ordered HgS₀.₂₅Se₀.₇₅ [P3m1] by DFT (LDA) (remark: doubtful: it includes the strain energy of another functional's geometry) → ΔH_f -0.2 eV atom⁻¹
C4H7N3Se2 [P21/c] by rVV10 (remark: doubtful: the cells may differ in a second way, such as a distortion that only some of them made, so their differences needn't come from the stated change) → directionally averaged hole effective mass (harmonic mean) 0.875 m_0
HgTcF6 [C2/m], +3.38% shear strain between [001] and [010] by rev-vdW-DF2 → energy difference ΔE with respect to the unstrained lattice -0.578 meV atom⁻¹, shear component of the stress tensor -0.053 GPa
Cu₅BiO₅ [C2/m] by DFT-PBEsol → mean atomic volume 12 Å³ per atom
ordered Pd₄Te₀.₅S₀.₅ [P4̄], applied [110]–[001] shear of +4.5% by TM → average DOS within approximately ±0.2 eV of the Fermi level 0.493 states/eV per atom
LiAgIn₂Se₄ [Ama2] by DFT-PBEsol → ΔH_f -0.6 eV atom⁻¹
C36H30N4 [P-1], at 2 GPa by PET-MAD-S 1.6+D3(BJ) (machine-learned potential) → lowest q = 0 optical phonon frequency ν_opt (minus sign if imaginary) 51.03 cm-1
ScBi₃V₂O₉ [C2/m] by DFT-r2SCAN → total magnetic moment per atom 0.1 μ_B/atom
C₈H₂₈F₆N₂O₄V₂ [P1̄], at p = 2 GPa by PET-OMat-S+D3(BJ) (machine-learned potential) (remark: without LO-TO splitting) → top zone-centre optical mode 3163 cm-1
RhPtAg2Al4 [P4mm] by DFT-PBEsol → lowest q = 0 optical phonon frequency ν_opt (minus sign if imaginary) 51.50 cm-1
In₇P₅As₂ [I4̄m2], ε_biax = +1.5% in the (100) plane by DFT-PBEsol → energy difference ΔE with respect to the unstrained lattice 4.412 meV atom⁻¹, average in-plane normal stress (+ tensile, − compressive) 1.789 GPa
Pd₅Mn [Cmmm] by DFT-PBEsol → mean atomic volume 14 Å³ per atom